Simulation summary

compound & symmetry & theory & result \\
\hline
DyNiGe3 & Cmmm & r2SCAN & interband ε2 (3 eV) 15; interband ε2 (5 eV) 11 \\
DyNiIn & P-62m & r2SCAN & interband ε2 (0.5 eV) 37; interband ε2 (0.75 eV) 32; interband ε2 (1 eV) 33; interband ε2 (1.25 eV) 21; interband ε2 (1.5 eV) 19; interband ε2 (2 eV) 19 \\